Computed values

ThSn$_{2}$N(103) surface in P4/nmm
functional: r²SCAN+rVV10
surface formation energy: 0.86 J/m2

LiAlGe$_{6}$(010) surface in P-1
functional: r²SCAN+rVV10
remark: may be polar
surface formation energy: 1.11 J/m2

Cu(CO)(BF4) in R3m, (11-20) surface
functional: DFT (r2SCAN)
surface formation energy: 0.13 J/m2

Tm$_{2}$BiO$_{2}$(103) surface in I4/mmm
functional: DFT (r2SCAN)
surface formation energy: 0.91 J/m2